First-principles data

A 2D sheet of PbZrS<sub>2</sub>F<sub>2</sub> (space group No. 99) (3 layers) was studied in PBE+D3(BJ), where its avg. NN distance r<sub>NN</sub> equals 2.440 angstrom, its vertical height h between the lowest and highest atoms equals 20.16 angstrom and its average spacing between adjacent layers equals 7.641 angstrom. Within PBEsol, niobium diarsenide (100) (space group No. 12) (16.3 Å film) is found to have an avg. NN distance r<sub>NN</sub> of 2.606 angstrom, a slab thickness d between the centres of the outermost atoms of 14.55 angstrom and a minimum nearest-neighbour distance of 2.473 angstrom. The (100) surface of Mn2SiGe (space group P21) (13.7 Å film) was studied in PBEsol, where its avg. NN distance r<sub>NN</sub> equals 2.339 angstrom, its slab thickness d between the centres of the outermost atoms equals 12.45 angstrom and its minimum nearest-neighbour distance equals 2.290 angstrom. Within PBE, the (11-20) surface of IrNi3 (space group R-3m) (6.5 Å film) is found to have an avg. NN distance r<sub>NN</sub> of 2.425 angstrom, a slab thickness d between the centres of the outermost atoms of 5.136 angstrom and a minimum nearest-neighbour distance of 2.367 angstrom. Within PBE, the (100) surface plane of cobalt nickel silicide CoNi<sub>2</sub>Si<sub>6</sub> (space group No. 139) (5.7 Å film) is found to have an avg. NN distance r<sub>NN</sub> of 2.319 angstrom, a slab thickness d between the centres of the outermost atoms of 3.938 angstrom and a minimum nearest-neighbour distance of 2.279 angstrom. The (100) surface of Ti3MoN2 (space group Imm2) (6.2 Å film) was studied in r2SCAN, where its avg. NN distance r<sub>NN</sub> equals 2.008 angstrom, its slab thickness d between the centres of the outermost atoms equals 4.476 angstrom and its minimum nearest-neighbour distance equals 1.955 angstrom. A (100)-cut slab of gallium aluminum oxide GaAlO<sub>3</sub> (about 12 Å thick (on the ordered crystal's own axes), with Sc for the outermost Al) was studied in PBE, where its avg. NN distance r<sub>NN</sub> equals 1.874 angstrom, its vertical height h between the lowest and highest atoms equals 10.33 angstrom and its d<sub>NN</sub> between a substituted site and the rest of the film equals 2.034 angstrom. Within PBEsol, molybdenum monoarsenide (110) (space group No. 109) (4.7 Å film) is found to have an avg. NN distance r<sub>NN</sub> of 2.503 angstrom, a slab thickness d between the centres of the outermost atoms of 3.900 angstrom and a minimum nearest-neighbour distance of 2.486 angstrom.